## orthorhombic RuB$_2$, (010) biaxial strain, ε = +1%
TPSS results
N(E) within ~0.2 eV of E$_F$: 0.219 states/eV per atom

## Ga$_4$In$_2$N$_2$SbAs$_3$ (P1, no. 1)
hybrid DFT (HSE06) results
calculated energy band gap: 0.00 eV

## Ga$_3$AlBAs$_5$ (Imm2, no. 44)
GFN1-xTB (tight binding) results
remark: without LO-TO splitting
highest optical phonon frequency at Γ: 520 cm-1

## MgAcSiBr (R$\bar{3}$m, no. 166)
RS-DDH results
calculated E$_g$^dir: 1.724 eV

## Cu3Au-type VPt$_3$
DFT (PBEsol) results
N(E) within ~0.4 eV of E$_F$: 1.026 states/eV per atom
spin polarisation of the electronic states near the Fermi level: 65.11 %
largest atomic spin magnetic moment: 1.434 Bohr magnetons
lab value: VPt3 (phase not stated): ordered moment 1 μB (for V, 1.7 K, atomically ordered)

## Ti$_3$Ru (Fm$\bar{3}$m, no. 225)
r²SCAN-L results
remark: doubtful: the cells may be in different spin or electronic states, so their differences needn't come from the stated change
N(E) within ~0.2 eV of E$_F$: 1.880 states/eV per atom
average band velocity magnitude at E$_F$: 2.811 10⁵ m/s

## antiperovskite Mn$_3$PtN (Pm$\bar{3}$m, no. 221)
rVV10 results
remark: not the ground state
formation enthalpy: -0.29 eV atom⁻¹

## Li$_4$Mg$_2$ZnCdAs$_4$ (I$\bar{4}$2m, no. 121)
MN15-L results
hole effective mass (harmonic mean over directions): 0.268 mₑ

## CaLaCu (Cmcm, no. 63)
vdW-DF-cx results
formation enthalpy: -0.05 eV atom⁻¹

## RuPt2CuAl2 (P-4m2)
DFT (PBEsol) results
N(E) within ~0.2 eV of E$_F$: 0.700 states/eV per atom
Voigt–Reuss–Hill shear modulus: 24.89 GPa
VRH Young's modulus: 71.12 GPa
C11: 194.5 GPa
C12: 141.4 GPa
C13: 155.3 GPa

## HgMg$_3$S$_3$Se (R3m, no. 160)
DFT (r2SCAN) results
remark: without LO-TO splitting
highest optical phonon frequency at Γ: 388 cm-1

## SrPb$_5$Te$_6$ (C2/m, no. 12)
DFT (PBEsol) results
hole effective mass (harmonic mean over directions): 0.193 mₑ
Voigt–Reuss–Hill shear modulus: 24.00 GPa
VRH Young's modulus: 60.71 GPa
ν (Hill average): 0.265
polycrystalline P-wave velocity: 3.123 km/s

## ScInAl2N4 (C2/m)
evGW@r²SCAN results
calculated energy band gap: 3.76 eV

## Li$_2$SiSe$_3$ (Imm2, no. 44)
SevenNet-0 (machine-learned potential) results
K$_0$: 27 GPa

## RbAgSe (P4/nmm, no. 129)
hybrid DFT (HSE06) results
formation enthalpy: -0.75 eV atom⁻¹

## Mg$_4$Ga$_4$P$_3$N (I4mm, no. 107)
DFT (PBEsol) results
N(E) within ~0.4 eV of E$_F$: 0.254 states/eV per atom
highest zone-center phonon frequency of the computed cell: 671.3 cm-1